Computed values

compound & symmetry & method & remark & S$_{F}$, summed over both spins [Å⁻²] & average carrier speed at the Fermi level [×10⁵ m/s] & electronic density of states at the Fermi energy, N(E$_{F}$) [states/(eV atom)] \\
\hline
orthorhombic LaPt & Cmcm & r²SCAN + spin-orbit coupling & not checked against measurements & 24.7 & 6.01 & 0.712 \\
cubic LiIrAl$_{2}$ & Fm-3m & LAK & not checked against measurements & 36.1 & 9.12 & 0.369 \\
orthorhombic palladium monosilicide & - & r²SCAN + spin-orbit coupling & not checked against measurements & 22.0 & 8.35 & 0.251 \\
rutile iridium oxide & - & DFT (PBEsol) & not checked against measurements & 25.8 & 3.77 & 0.465 \\
rhombohedral Mg$_{2}$Ni$_{3}$P & R-3m & r²SCAN + spin-orbit coupling & not checked against measurements & 29.2 & 5.32 & 0.518 \\
ThCr2Si2-type YIr$_{2}$Si$_{2}$ & - & DFT (PBEsol) & not checked against measurements & 19.1 & 6.48 & 0.405 \\
W & Im-3m & DFT (PBEsol) & not checked against measurements & 38.8 & 9.83 & 0.440 \\
cubic Pt$_{7}$Cu & Fm-3m & LAK & not checked against measurements & 59.7 & 5.63 & 1.23 \\
tetragonal YRu$_{2}$Si$_{2}$ & I4/mmm & DFT (r2SCAN) & not checked against measurements & 22.8 & 6.00 & 0.414 \\
hexagonal LuPdAl & P-62m & TASK & not checked against measurements; the lattice has imaginary phonons at 295 K in one or more functionals & 25.7 & 6.36 & 0.522 \\
D022 NbPd$_{3}$ & I4/mmm & LAK & not checked against measurements & 23.0 & 5.65 & 0.456 \\
cubic Rh$_{2}$As & Fm-3m & RPBE & not checked against measurements & 28.8 & 7.60 & 0.383 \\
L12 ZrRh$_{3}$ & - & DFT (r2SCAN) & not checked against measurements & 41.6 & 5.68 & 0.814 \\
CaCu4In & F-43m & DFT (PBEsol) & not checked against measurements & 26.4 & 6.03 & 0.479 \\
khatyrkite (copper dialuminide) & - & DFT (PBEsol) & not checked against measurements & 40.6 & 11.8 & 0.329 \\
ε-NiIn & P6/mmm & RPBE & not checked against measurements & 22.3 & 6.48 & 0.479 \\